| formula | space group | system | functional | remark | Voronoi spin population of the atom [electrons] |
|---|---|---|---|---|---|
| diamond cubic Si | Fd-3m | substitutional Al neighboring substitutional Zn, charge 0, spin 1/2, about Cs symmetry, nucleus: Si with 4 Si at 2.35 to 2.36 Å, 2.35 Å from the atom with the most spin, mean of 2 alike | PBEsol on HSE06 geometries | the cell is far too small for this state | 0.021 |